[ωB97M-V/SMD//B3LYP-D4 with no outer waters] [SnF(H2O)3]+ in aqueous media, distorted seesaw, singlet: Wiberg index W_Sn–F = 0.52, smallest Wiberg bond order among the Sn–OH2 bonds = 0.25, largest Wiberg index between tin and any aqua ligand = 0.32
[ωB97M-V/SMD//B3LYP-D4 with no outer waters] [SnF2(H2O)] in aqueous solution, distorted trigonal pyramidal, singlet: Wiberg index W_Sn–F = 0.50, Sn–O(H2O) WBI = 0.30